With SCAN+rVV10, we obtain for C2Cl4N3P (Cmcm) (remark: doubtful) an electron effective mass of 4.99 m_e.
Calculations on BiTlF6 (Fm-3m) (-2.4% [001] uniaxial strain) with DFT (PBEsol) yield an electron effective mass of 0.40 m_e.
Calculations on Cs2KRbMg2Cd2Sb4 (Fmm2) (+1.2% [100] uniaxial strain) with DFT (PBEsol) (remark: doubtful: the gap is so narrow that the bands may be inverted) yield an electron effective mass of 0.14 m_e.
Calculations on ScGaAl2O6 (P-3m1) with DFT (r2SCAN) yield an electron effective mass of 0.46 m_e.
With rev-vdW-DF2, we obtain for CuGaCl4 (P-1) an electron effective mass of 0.45 m_e.
Calculations on PbZnTe2 (R3m) ((0001) plane strained biaxially by +1%) with optB88-vdW yield an electron effective mass of 0.20 m_e.
With rSCAN, we obtain for Cs2TaOBr5 (I4mm) an electron effective mass of 1.43 m_e.
Calculations on Ga2Al3P5 (R3m) (+2.4% [11-20] uniaxial strain) with DFT (r2SCAN) yield an electron effective mass of 0.36 m_e.
With rVV10, we obtain for C2H5O3Re (P21/c) (at 1.5 GPa) (remark: doubtful) an electron effective mass of 4.15 m_e.
With mTASK, we obtain for Sr4Si3O10 (I4/mmm) an electron effective mass of 0.49 m_e.
With hybrid DFT (HSE06), we obtain for Ruddlesden-Popper distrontium titanate (shear strain of +3% between the [110] and [001] directions) (remark: doubtful) an electron effective mass of 0.61 m_e.
Calculations on Mg4CdHgS6 (P2/m) with hybrid DFT (HSE06) yield an electron effective mass of 0.29 m_e.
Calculations on half-Heusler YNiSb ((001) plane strained biaxially by +1.6%) with DFT (r2SCAN) (remark: doubtful: the gap is so narrow that the bands may be inverted) yield an electron effective mass of 0.79 m_e.
With DFT (r2SCAN), we obtain for K2CdCl4 (C2/m) an electron effective mass of 0.46 m_e.
Calculations on C12H8AgN5O3 (C2) with rVV10 yield an electron effective mass of 2.65 m_e.
Calculations on C4H8N10O8 (P-1) ((010) plane strained biaxially by +1.6%) with r2SCAN+D3(BJ) (remark: doubtful) yield an electron effective mass of 4.36 m_e.
With hybrid DFT (HSE06), we obtain for Al2SnSe (I-42d) an electron effective mass of 0.10 m_e.
Calculations on Cu2MnSiSSe3 (Cm) with DFT (r2SCAN) yield an electron effective mass of 1.53 m_e.
With DFT (PBEsol), we obtain for ZrMnO4 (P21/c) (under 3 GPa pressure) (remark: doubtful) an electron effective mass of 0.65 m_e.
With DFT (r2SCAN), we obtain for In2ScB2N5 (R3m) an electron effective mass of 0.26 m_e.
With PBEsol+D3(BJ), we obtain for C14H12N2O4 (P-1) (under 6 GPa pressure) (remark: doubtful) an electron effective mass of 3.26 m_e.
Calculations on C14H8S6 (P21/c) (under 3 GPa pressure) with rVV10 yield an electron effective mass of 1.69 m_e.
When SrO (Fm-3m) at ambient pressure is measured, the electron mass is 0.77 m_e (polaron, Hall mobility). Calculations on CsCl-type strontia (under 5 GPa pressure) with TASK yield an electron effective mass of 0.52 m_e.
With MVS, we obtain for calcium pyrotantalate (Ca2Ta2O7) (Fd-3m) (-1% [110] uniaxial strain) an electron effective mass of 0.72 m_e.
Calculations on C8H10N2 (P21/c) (under 6 GPa pressure) with optB88-vdW yield an electron effective mass of 1.39 m_e.
With r2SCAN+rVV10, we obtain for C8H12S4 (P-1) (at 1.5 GPa) (remark: doubtful: the k-points may have missed a band edge, or a crossing of bands) an electron effective mass of 2.04 m_e.
Calculations on triberyllium dinitride (Be3N2) (P63/mmc) ((0001) plane strained biaxially by +3%) with optB88-vdW yield an electron effective mass of 0.36 m_e.
With DFT (PBEsol), we obtain for Y6IrO12 (R-3) (+4.5% uniaxial strain along [0001], other dimensions held) (remark: doubtful) an electron effective mass of 1.87 m_e.
Calculations on C6H5IN2 (P-1) with DFT-LDA (remark: doubtful) yield an electron effective mass of 3.64 m_e.
With DFT-LDA, we obtain for PdGeS2Se (C2/m) an electron effective mass of 0.36 m_e.
With DFT (PBEsol), we obtain for fergusonite yttrium orthoniobate (C2/c) (shear strain of +1.12% between the [100] and [010] directions) (remark: doubtful) an electron effective mass of 1.33 m_e.
Calculations on orthorhombic cadmium titanium oxide (Pnma) (+1.6% [001] uniaxial strain) with DFT (PBEsol) yield an electron effective mass of 0.81 m_e.